formula; case; theory; deformation energy of the adsorbate [eV]
C₆H₅NH₂ on a clean GaAs(110) slab; undissociated, 0.74 molecules/nm²; r2SCAN+rVV10; 0.06